First-principles data

## reaction Co(iPr-amd)2* → Co(CH3CH(CH3)NC(CH3)NC(CH3)CH3)(iPr-amd)* + H* on Co/Si-terminated CoSi(100) precovered with 10.2 H per nm², 1.56 nm² cell, iPr-amd: N,N'-diisopropylacetamidinate
optB88-vdW//rev-vdW-DF2 results
remark: the same calculation in rev-vdW-DF2 missed its lab check on clean surfaces' barriers; the barrier may be far too high, as the path may not begin at the reactant's lowest pose
transition-state level on the energy profile, with the gas-phase reactant as zero: -1.52 eV
ΔE$_a$,app (covered − clean), with gas-phase reference states: 2.08 eV

## the reaction HCOOH* → HCOO* + H* on Ru(0001) precovered with 2.5 acac per nm², 1.59 nm² cell, acac: acetylacetonate
optB88-vdW//rev-vdW-DF2 results
remark: the same calculation in rev-vdW-DF2 missed its lab check on clean surfaces' barriers; any barrier to entering the layer is left out
transition-state level on the energy profile, with the gas-phase reactant as zero: -0.45 eV

## reaction Cu(dmap)2* → Cu(CH3N(CH3)CH2C(CH3)O)(dmap)* + H* on Al/Cu-terminated θ-CuAl2(101), dmap: 1-dimethylamino-2-propoxide
rev-vdW-DF2 results
remark: this method missed its lab check; the barrier may be far too high, as the path may not begin at the reactant's lowest pose; it probably has a faster way to split
transition-state level on the energy profile, with the gas-phase reactant as zero: -2.55 eV

## the reaction SiH3N(CH3)2* → N(CH3)2* + SiH3* on Si-terminated tetragonal MoSi2(112) precovered with 6.5 Br per nm², 1.24 nm² cell
r2SCAN+rVV10//rev-vdW-DF2 results
remark: the same calculation in rev-vdW-DF2 missed its lab check on clean surfaces' barriers; the layer has a lower arrangement that the search missed; the barrier may be too high, as the path starts above the reactants' lowest state; the surface itself rearranges
transition-state level on the energy profile, with the gas-phase reactant as zero: 1.45 eV
ΔE$_a$,app (covered − clean), with gas-phase reference states: 2.33 eV

## the reaction Al(CH3CH(CH2)CH3)3* → Al(CH3CH(CH2)CH3)2* + CH3CH(CH2)CH3* on Al/Ni-terminated NiAl(110) precovered with 2.4 Me-amd per nm², 1.64 nm² cell, Me-amd: N,N'-dimethylacetamidinate
RPBE//rev-vdW-DF2 results
remark: the layer rearranges into a higher form than its reference, and a lower one may exist; any barrier to entering the layer is left out
transition-state level on the energy profile, with the gas-phase reactant as zero: 4.44 eV

## reaction Rh(EtCp)(cod)* → Rh(EtCp)* + cod* on Rh(211), cod: 1,5-cyclooctadiene
r2SCAN+rVV10//rev-vdW-DF2 results
remark: the same calculation in rev-vdW-DF2 missed its lab check; the barrier may be far too high, as the path may not begin at the reactant's lowest pose; DFT didn't follow the whole path; the slab's lower magnetic state isn't used
transition-state level on the energy profile, with the gas-phase reactant as zero: -3.42 eV

## the reaction Mo(acac)3* → Mo(CH3C(O)CC(CH3)O)(acac)2* + H* on Mo(110) precovered with 14.3 Al per nm², 1.75 nm² cell, acac: acetylacetonate
rev-vdW-DF2 results
remark: this method missed its lab check on clean surfaces' barriers
transition-state level on the energy profile, with the gas-phase reactant as zero: -0.95 eV

## reaction TaBr$_5$* → TaBr$_4$* + Br* on Si-terminated TaSi$_2$(10$\bar{1}$2) precovered with 6.5 CH$_3$ per nm², in-plane cell area 1.53 nm²
rev-vdW-DF2 results
remark: this method missed its lab check on clean surfaces' barriers; the saddle has no imaginary mode on a rigid slab; the surface itself rearranges; the layer rearranges into a higher form than its reference, and a lower one may exist; getting through the layer probably has a higher barrier
transition-state level on the energy profile, with the gas-phase reactant as zero: -0.31 eV